[rev-vdW-DF2] layer of atomic N on the Si-terminated MnP-type RhSi(011) surface, axes b < a < c, 5.1 N atoms/nm² (remark: this method missed its lab check on pure metals; metastable, as a structure with another adatom moved lies lower): average N adsorption energy referenced to gaseous NH3 less 3/2 H2, negative if exothermic = 1.50 eV
[r2SCAN+rVV10 on rescaled rev-vdW-DF2 geometries] a layer of atomic N on the stepped Rh(211) surface, 9.9 N atoms/nm² (remark: the same calculation in rev-vdW-DF2 missed its lab check on pure metals; the slab may have a lower magnetic state; metastable, as a structure with two adatoms bonded lies lower): average N adsorption energy referenced to gaseous NH3 less 3/2 H2, negative if exothermic = 0.94 eV
[r2SCAN+rVV10 on rescaled rev-vdW-DF2 geometries] N/CoSi(100) with Co/Si termination, N present as an atomic layer, 10.3 N atoms/nm² (remark: the same calculation in rev-vdW-DF2 missed its lab check on pure metals; the slab may have a lower magnetic state; the clean slab may be magnetic; metastable, as a structure with another adatom moved lies over 1 eV lower): average N adsorption energy referenced to gaseous NH3 less 3/2 H2, negative if exothermic = 1.17 eV